Simulation summary

When a film with its surfaces parallel to the (100) planes of Al2InZn2 (thickness: approx. 10 Å, indexing: ordered cell) is calculated with AM05 (remark: doubtful), the near-Fermi-level density of states (DOS, window half-width ≈ 0.2 eV) is 0.404 states/eV per atom.
When the ordered Hf0.5Zr0.25Ti0.25N(010) surface in C2/m (7.9 Å thick) is calculated with r2SCAN, the near-Fermi-level density of states (DOS, window half-width ≈ 0.2 eV) is 0.504 states/eV per atom.
When Zr substituting for Ti in Ti2ZnSn in I4/mmm (1 in 18) is calculated with r2SCAN, the unit-cell parameter a is 4.068 Å, the cell parameter along the c axis is 8.315 Å, the ⟨dNN⟩ (dopant site, 12-fold coordination) is 2.941 Å and the per-atom volume change ΔV/V0 is 1.105 %.
When the (100) surface of Co2Ni8Zn in C2/m (6.1 Å film) is calculated with PBEsol+SOC, the near-Fermi-level density of states (DOS, window half-width ≈ 0.2 eV) is 1.404 states/eV per atom, the maximum local spin moment is 1.971 Bohr magnetons and the maximum on-site orbital magnetic moment (absolute value) is 0.144 Bohr magnetons.
When the LaLuO2(11-20) surface in R-3m (8.4 Å thick) is calculated with r2SCAN, the surface energy γ is 1.5 J m-2.
When a (10-10) film of RbVBr3 (about 13 Å thick, with K for the outermost Rb) is calculated with PBEsol, the IP is 2.8 eV.
We ran rev-vdW-DF2 on magnesium-site indium in ZnPdRhMg in F-43m (1/8 substitution) (remark: doubtful: it includes the strain energy of another functional's geometry) and found that its substitutional energy is -0.1 eV.
We ran mBEEF on the YGeS(101) surface in P4/nmm (17.2 Å thick) (remark: doubtful: it includes the strain energy of another functional's geometry) and found that its surface energy γ is 0.7 J m-2.
We ran r²SCAN+SOC on tellurium-site antimony (next to 1 Be) in Cd4BeTe5 in Cm (1/15 substitution) (remark: doubtful: it includes the strain energy of another functional's geometry) and found that its substitutional energy is 1.6 eV.
When a neutral interstitial copper atom in ordered Mg0.375Cd0.125Zn0.5S in Cm (32-atom host supercell) is calculated with PBEsol (remark: doubtful: the moment doesn't fit the electron count, so bands are partly filled on this k-mesh), the total spin moment ms of the cell is 0.667 Bohr magnetons and the maximum local spin moment is 0.100 Bohr magnetons.
We ran HSEsol on the (0001) surface of Mg4Cu2Zn in R-3m (14.1 Å film) and found that its near-Fermi-level density of states (DOS, window half-width ≈ 0.2 eV) is 0.317 states/eV per atom.
When Te substituting for Se in Mo3VS6Se2 in Imm2 (1 in 4) is calculated with r²SCAN-L (remark: doubtful), the near-Fermi-level density of states (DOS, window half-width ≈ 0.4 eV) is 0.353 states/eV per atom.
When a neutral vacancy on the palladium sublattice in AgPd2Ca3 in P4/mmm (24-atom supercell, referenced to the pure elements) is calculated with PBEsol, the ΔEf is 1.2 eV.
When strontium-site barium (8-fold site) in PdSr3P4 in Immm (1/12 substitution) is calculated with HSE06 (remark: doubtful: it includes the strain energy of another functional's geometry), the substitutional energy is 0.0 eV.
We ran HSE06@PBE on the (100) surface of Pb2CdS3 in Immm (8.0 Å film) and found that its computed minimum direct band gap is 2.405 eV.
When indium-site magnesium (site 2 of 2) in SnIn2CaTe4 in P2/m (1/8 substitution) is calculated with HSE06, the near-Fermi-level density of states (DOS, window half-width ≈ 0.4 eV) is 0.324 states/eV per atom.